First-principles data

trigonal ZnCdMgP2 (P3m1) by r²SCAN -> electronic permittivity 10.27, lowest optical vibration at Γ 67 cm⁻¹, highest vibration at Γ, with the longitudinal shift 356 cm⁻¹, mean frequency of the polar vibrations 122 cm⁻¹
RuAsTe (P21/c) by r²SCAN -> electronic permittivity 21.10, lowest optical vibration 96 cm⁻¹, highest vibration at Γ, with the longitudinal shift 287 cm⁻¹, mean Born charge of Ru -6.07 e, largest principal refractive index 4.70